SrAu2Ga2 (Cmme, No. 67), substitutional Al on the Ga site (5-fold site), 1 in 12
functional: r2SCAN+D3(BJ)-ATM
substitutional energy: -0.2 eV

MnZn2N3(110) surface (Cmc2_1, No. 36), 9.4 Å film
functional: WC
remark: not the ground state; doubtful: it includes the strain energy of another functional's geometry
surface energy σ: 1.7 J/m²

AuTlS2 (P4/mbm), (100) surface, 14.8 Å film
functional: HISS+SOC
ionization potential: 6.0 eV

double perovskite La2CoPtO6(010) surface, 11.6 Å film
functional: optB88-vdW
magnetization M: 0.3 μB per atom

Co2Sn3 (P63/mmc), (0001) surface, 6.3 Å film
functional: PBEsol+DMFT
largest long-lived d-shell local moment in the paramagnetic state: 0.191 μB
highest instantaneous on-site magnetic moment of the d electrons: 1.387 μB
mass enhancement m*/m: 1.380

Cr5Co(100) surface (Cmmm, No. 65), 4.0 Å film
functional: r²SCAN
remark: doubtful: the cells may be in different spin or electronic states, so their differences needn't come from the stated change
work function φ: 4.8 eV

Si2N2O (Cmc21), Cd substituting for Si, 1 in 16
functional: HSE06
theoretical width of the largest electronic gap close to E_F: 4.260 eV
theoretical energy gap between occupied and unoccupied states: 1.116 eV
net spin magnetisation per cell: 2 μB
maximum spin magnetic moment on a single atom: 0.589 μB

Ta4N5 (I4/m, No. 87), substitutional Sb on the Ta site, 1 in 16
functional: BEEF-vdW
remark: doubtful: it includes the strain energy of another functional's geometry
substitutional energy: 6.1 eV

ordered AlP0.2As0.8 (Imm2, No. 44)
functional: PET-MAD-S 1.6 (machine-learned potential)
formation energy from the elements: -0.6 eV atom⁻¹

Hf2TaSe4Te2 (P3m1), neutral Se vacancy (site 3 of 4), 36-atom cell
functional: r2SCAN+D3(BJ)
mean outward NN displacement Δr around the defect: -0.018 angstrom
largest displacement of a host atom: 0.038 angstrom

Fe3Pt5Ni2 (P2/m, No. 10)
functional: PBEsol
density of electronic states g(E) within roughly 0.4 eV on either side of the Fermi level: 0.958 states/eV per atom
spin polarisation near the Fermi level: -30.51 %
maximum spin magnetic moment on a single atom: 2.976 μB

Ag2Ga2GeO6 (C2/m, No. 12)
functional: r²SCAN
compression modulus: 127 GPa

SnSTe (I4_1md, No. 109)
functional: r2SCAN-L
density of electronic states g(E) within roughly 0.4 eV on either side of the Fermi level: 0.330 states/eV per atom

Co2AlSi, (110) film, about 8 Å thick (on the ordered crystal's own axes), with Ga for the outermost Al
functional: PBEsol
magnetization M: 0.2 μB per atom

ordered NbTe0.5Se0.5S (Pm, No. 6)
functional: PET-MAD-S 1.6 (machine-learned potential)
remark: doubtful: it includes the strain energy of another functional's geometry
mixing energy relative to NbSeS and NbTeS in the R3m structure: -7.746 meV atom⁻¹

LaPd6Bi (P4/mmm, No. 123)
functional: optB88-vdW
density of electronic states g(E) within roughly 0.4 eV on either side of the Fermi level: 0.380 states/eV per atom